Computed values

When Mo₂TaO₆ (P4₂nm, no. 102) is calculated with r²SCAN+U, the magnetic moment per atom is 0.00 μ_B/atom.